Calculated properties

| Compound | Space group | Method | Result |
|---|---|---|---|
| MgHg2ZnTe2S2 | Fmm2 | HSE06 | mean interatomic distance between tellurium and its 4 nearest neighbouring atoms 2.745 Å |
| AgCuZnSiTe3Se | P1 | HSE06 | mean interatomic distance between tellurium and its 4 nearest neighbouring atoms 2.644 Å |
| Mg2Cd2Zn2TeSe5 | Pm | r2SCAN | mean interatomic distance between tellurium and its 4 nearest neighbouring atoms 2.690 Å; mean interatomic distance between selenium and its 4 nearest neighbouring atoms 2.584 Å |
| ordered MgTe0.5S0.5 | Cm | r2SCAN | mean interatomic distance between tellurium and its 4 nearest neighbouring atoms 2.773 Å; mean interatomic distance between sulfur and its 4 nearest neighbouring atoms 2.486 Å |
| CdHg2ZnTe2S2 | Cm | r2SCAN | mean interatomic distance between tellurium and its 4 nearest neighbouring atoms 2.766 Å; mean interatomic distance between sulfur and its 4 nearest neighbouring atoms 2.548 Å |
| Li2TeSeO6F2 | Cm | r²SCAN+D3(BJ) | mean interatomic distance between tellurium and its 4 nearest neighbouring atoms 1.814 Å |
| Hg2OTe | Cm | r2SCAN | mean interatomic distance between tellurium and its 4 nearest neighbouring atoms 2.822 Å |
| Cu2Ga2Se2TeS | C2 | HSE06 | mean interatomic distance between tellurium and its 4 nearest neighbouring atoms 2.591 Å; mean interatomic distance between sulfur and its 4 nearest neighbouring atoms 2.316 Å |
| Cd4Hg2S3Te3 | Cm | r2SCAN | mean interatomic distance between tellurium and its 4 nearest neighbouring atoms 2.812 Å |
| Mg2CdTeSe2 | P21 | r2SCAN | mean interatomic distance between tellurium and its 4 nearest neighbouring atoms 2.799 Å; mean interatomic distance between selenium and its 4 nearest neighbouring atoms 2.613 Å |
| Cd3HgZn2Te3Se3 | Cm | HSE06 | mean interatomic distance between tellurium and its 4 nearest neighbouring atoms 2.741 Å; mean interatomic distance between selenium and its 4 nearest neighbouring atoms 2.646 Å |
| MgCdZnTeSe2 | Pm | r2SCAN | mean interatomic distance between tellurium and its 4 nearest neighbouring atoms 2.711 Å; mean interatomic distance between selenium and its 4 nearest neighbouring atoms 2.594 Å |
| Zn6Te5S | Cm | r²SCAN+D3(BJ) | mean interatomic distance between tellurium and its 4 nearest neighbouring atoms 2.673 Å; mean interatomic distance between sulfur and its 4 nearest neighbouring atoms 2.384 Å |
| MgZnCd2TeSe3 | Cm | r2SCAN | mean interatomic distance between tellurium and its 4 nearest neighbouring atoms 2.721 Å; mean interatomic distance between selenium and its 4 nearest neighbouring atoms 2.612 Å |
| Cd7S4Te2Se | Imm2 | HSE06 | mean interatomic distance between tellurium and its 4 nearest neighbouring atoms 2.808 Å |
| CdZn5STe5 | Cm | HSE06 | mean interatomic distance between tellurium and its 4 nearest neighbouring atoms 2.686 Å |